Calculations on PbSi2Ge3 (I-4m2) with DFT (PBE) (remark: doubtful) yield a density of states within about 0.2 eV of the Fermi level of 0.080 states/eV per atom. With PET-OMAD-S (machine-learned potential), we obtain for ZnPbSeTe (P3m1) a formation energy of -0.31 eV/atom. Calculations on CuH4CoO4 (P-1) (+1.6% uniaxial strain along [100], other dimensions held) with rVV10 yield a largest spin moment on one atom of 2.543 μB, an energy relative to the unstrained cell of 0.614 meV/atom and a uniaxial stress, positive in tension of 1.496 GPa. With PET-MAD-S 1.6 (machine-learned potential), we obtain for copper (Cu) (Fm-3m) a bulk modulus of 132 GPa. Experimentally, it has a bulk modulus of 140 GPa (cold-drawn). With DFT (PBEsol), we obtain for a 2D sheet of titanium(IV) sulfide (TiS2) (remark: doubtful) a lowest optical phonon at the zone centre (negative if imaginary) of 180.8 cm⁻¹. Calculations on Ti2N2O (Cmc2_1) with hybrid DFT (HSE06) yield a calculated band gap of 3.21 eV. With PET-MAD-S 1.6 (machine-learned potential), we obtain for TiHfMoSi6 (P2) a shear modulus (Hill average) of 125.1 GPa, a Young's modulus (Hill average) of 294.7 GPa, a Poisson's ratio (Hill average) of 0.178, a longitudinal speed of sound in a polycrystal of 7.098 km/s, a transverse speed of sound in a polycrystal of 4.443 km/s and an elastic Debye temperature of 600.4 K. With PBE+D3(BJ), we obtain for AlAgCl2Br2 (Cm) a formation energy of -1.10 eV/atom.